Calculated properties

compound  space group  system  functional  result
TiO2(B)  C2/m  +1.5% uniaxial strain along [010], other dimensions held  PBEsol  energy difference ΔE with respect to the unstrained lattice 2.422 meV atom⁻¹; axial stress under uniaxial loading (tensile positive) 4.768 GPa
strontium aluminum zirconium oxide SrAl6ZrO12  C2, no. 5  biaxially strained by -1% in the (100) plane  SevenNet-l3i5+D3(BJ) (machine-learned potential)  energy difference ΔE with respect to the unstrained lattice 1.542 meV atom⁻¹; mean in-plane stress (negative in compression) -2.086 GPa